First-principles data

When adsorbed CH3NCH on Pt(111) is calculated with RPBE//rev-vdW-DF2 (remark: the same calculation in rev-vdW-DF2 missed its lab check), the formation energy referenced to gas-phase CH4, NH3 and H2 is 2.76 eV. When the aqueous cleavage of the Hf-N bond of Hf(NH2)3-NHHf(NH2)3 (a cluster model of a nitrogen-rich nitride of Hf) by H3PO4 (3 further explicit waters, etchant at 1 mol/L, a path on which the metal first binds the new group) is calculated with LC-ωPBE-D3(BJ)/SMD//B3LYP-D4 (remark: this method missed its lab check; the change with temperature is unreliable; the metal has fewer neighbors than in many solids, so may react far more easily than its film; the metal may hold too few waters; ωB97M-V's barriers on metals are below measured ones; forms with a further bridge, which can be much lower, were left out), the decadic logarithm of the Eyring–Polanyi rate per bond in s⁻¹ at 80 °C with etchant at 1 mol dm⁻³ is 1.2 and the decadic logarithm of the Eyring–Polanyi rate per bond in s⁻¹ at 160 °C with etchant at 1 mol dm⁻³ is 3.5. When an O atom (in ClMoO2; bonded to Mo, and to 2 Mo of the surface) of the adsorbed product of the step MoO2Cl2 → MoO2Cl* + Cl* on p(2×1)-O/Mo(110) (0.5 ML, threefold hollow) (at a coverage of 0.89/nm²) is calculated with RPBE ΔSCF on r²SCAN+rVV10 geometries (remark: not checked against measurements; the product may have lower forms), the ΔBE(O 1s) vs. O bonded to Mo in MoO2Cl2(g) (adsorbate-free surface work function Φ added) is -2.86 eV. We ran r²SCAN on r²SCAN+rVV10 geometries on an unsupported 6-cation-layer HfO2 (100) slab cleaved from the antipolar Pbca phase (indexed in a 10.0 × 5.2 × 5.0 Å basis, double-sided HCl adsorption, 2 per side per 26 Å² cell) (remark: not checked against measurements; the bare film is only metastable) and found that its adsorption energy per HCl relative to the bare film (negative if favorable) is -1.874 eV. When the band of the twist of CH2 bonded to C and N (mixed with the rock of CH3 bonded to C; the lower in wavenumber of 2 such; one mode per cell) at the reacting site before the step N-Hf(NH2)(NEtMe)2* + NH3 → N-Hf(NH2)2(NEtMe)* + HNEtMe (earlier: Hf(NEtMe)4 binds at N-H and loses NEtMe as HNEtMe, then NH3 replaces the grafted group's NEtMe with NH2, releasing HNEtMe) on β-Si3N4(0001) (NH2: 6.0 nm⁻², NH: 6.0 nm⁻²) (in-plane cell area of 1.5 nm²) is calculated with rev-vdW-DF2 (remark: such values missed their lab check in r2SCAN+rVV10), the harmonic frequency ω is 1252 cm^-1. We ran r2SCAN on an O atom (bonded to 4 Zn; 3.17 Å from the defect) at an O vacancy holding one H (charge -1; as H on metal; the missing O was bonded to 1 Ga and 3 Zn; nearest metals Ga at 1.6 Å, Zn at 1.7 Å, Zn at 2.1 Å, Zn at 2.2 Å and Zn at 3.0 Å) in amorphous Ga-Zn-O with Ga:Zn = 1:5 (remark: not checked against measurements; a learned potential made the glass; it may ionize in a larger cell; metals trap two of the electrons, and in HSE06 such forms are almost never as stable as charge +1; without the cell's charged background, about 0.2 eV higher per unit of positive charge; with the core hole its sign may differ) and found that its initial-state ΔBE(O 1s) vs. the O mean in the defect-free film is -0.09 eV and its initial-state chemical shift of the O 1s XPS binding energy from the same atom's defect-free value is -0.45 eV. When an O atom (bonded to 1 In and 2 Ga; 3.34 Å from the defect) at an O vacancy holding one H (charge -1; as H on metal; the missing O was bonded to 3 In; nearest metals In at 2.1 Å, In at 2.6 Å, In at 2.6 Å, Ga at 2.6 Å and Ga at 3.1 Å) in amorphous In-Ga-Zn oxide (In:Ga:Zn = 2:1:3) is calculated with LAK on r²SCAN geometries (remark: such values missed their lab check; a learned potential made the glass; the structure isn't a minimum in HSE06; it may ionize in a larger cell; metals trap two of the electrons, and in HSE06 such forms are almost never as stable as charge +1), the oxygen-17 quadrupolar coupling C_Q is 3.72 MHz. When an O atom (bonded to 2 In and 1 Ga; to 2 In and 2 Ga without the defect; 2.94 Å from the defect) at interstitial H (charge -1; as a hydroxyl; nearest metals Ga at 2.5 Å, In at 2.7 Å, Ga at 2.7 Å, In at 2.9 Å and Ga at 3.1 Å) in non-crystalline In–Ga–Zn oxide with [In]:[Ga]:[Zn] = 3:1:1 is calculated with r2SCAN (remark: such values missed their lab check; a learned potential made the glass; it may ionize in a larger cell; metals trap two of the electrons, and in HSE06 such forms are almost never as stable as charge +1; includes a lasting rearrangement of the glass), the oxygen-17 quadrupolar coupling C_Q is 3.45 MHz and the η (EFG) is 0.87. We ran HSE06 on an O atom (bonded to 1 Ga at 1.82 Å, 1 Hf at 2.01 Å and 1 In at 2.19 Å; 2.2 Å from the defect's centre; 0.9 Å into the amorphous InGaZnO4 from the interface) at an O vacancy (charge 0; 0.9 Å into the amorphous InGaZnO4 from the interface) in a stack of amorphous InGaZnO4 with an amorphous HfO2 overlayer (remark: one small model of the interface) and found that its oxygen partial atomic charge (IAO scheme, ground state) is -0.77 e. We ran r2SCAN on a defect pair of a C dopant on an As site and a C dopant on an As site in cubic boron arsenide (charge 0, Cs symmetry, local vibrational mode: the 7th highest of 12 found about its light atoms, in a phonon gap) (remark: its lab check passed, but had no case like this; the structure may be metastable in r2SCAN; a nearby empty level may soften the modes too much; further local modes may be missing) and found that its harmonic vibrational frequency shift on substituting ¹³C for both ¹²C atoms of the defect is -6.0 cm^-1. We ran PBEsol ΔSCF on r²SCAN+rVV10 geometries on a C atom (bonded to 3 H and N; C-N 1.43 Å) of intact adsorbed W(NtBu)2(NMe2)2 on clean C54-TiSi2(001) (at a coverage of 0.64/nm²) (remark: not checked against measurements; the thin slab distorts; the surface is metastable, as it has a lower form; partly dissociated, with a bond stretched by over 18%; a bond of the surface opens) and found that its core-level C 1s binding-energy shift (relative to C bonded to 3 H and N in gaseous W(NtBu)2(NMe2)2, after adding the adsorbate-free surface's work function) is -1.46 eV. When a Si atom (in Cl3Si; bonded to 3 Cl, and to O of the surface) of reacted SiHCl3 (split into Cl3HOSi (with OH from the slab, with no bond to the surface) and H (on Si)) on Si0.5Ge0.5(100) with Si–OH and Ge–H on every dimer, alternating sides along the dimer row (at a coverage of 0.82/nm²) is calculated with PBEsol ΔSCF on r²SCAN+rVV10 geometries (remark: not checked against measurements; one random arrangement of the alloy; other products may be lower), the Si 2p3/2 core-electron binding energy shift (ΔCEBE) from Si attached to H and 3 Cl in gaseous SiHCl3 is -1.44 eV.